First-principles data

α-PbO₂-type TiO₂ with 3 V and 1 Li both substituting for Ti per 16 formula units, energetically preferred among sampled configurations, mechanically free, P1 structure; r2SCAN+rVV10 (remark: not checked against measurements; the α-PbO2-type cell's phonons weren't tested); shortest cell length: 4.509 Å; intermediate unit-cell length: 4.873 Å; largest unit cell length: 5.506 Å; V/f.u.: 30.25 Å^3; maximum atomic displacement from ideal positions: 0.21 Å
tungsten interstitial in amorphous GeS₂, averaged over cells with only the lowest-energy site of each counted; DD-PBE0 on r2SCAN geometries (remark: not checked against measurements; a learned potential made the glass; the guest binds to a flaw of the glass in some cells; charge or spin leaves the guest in some cells; an electronic state is unsure); (1+/0) charge transition level above the VBM: 0.77 eV
the gas-phase dissociative electron attachment e⁻ + Ni(CO)(PH3) → Ni(PH3)⁻ (as loosely held pieces) + CO; PBE0-D3(BJ)//ωB97X-D3(BJ) (remark: not checked against measurements; the double hybrid and the other functionals disagree); thermochemical threshold Eth(0 K): 1.69 eV
gas-phase dissociative ionization e⁻ + SnMe3Et → SnMe2Et + CH3⁺ + 2 e⁻; CCSD(T)//ωB97X-D3(BJ) (remark: not checked against measurements); thermochemical threshold Eth(0 K): 12.81 eV